First-principles data

| compound | space group | system | functional | lattice parameter a [Å] | c [Å] | ⟨d_NN⟩ (dopant site, 6-fold coordination) [Å] | relative change in volume per atom [%] |
|---|---|---|---|---|---|---|---|
| Ta₄NbCN₄ | P3m1 | niobium-site antimony (SbNb), sublattice concentration 1/4 | r2SCAN | 2.966 | 14.52 | 2.424 | 1.379 |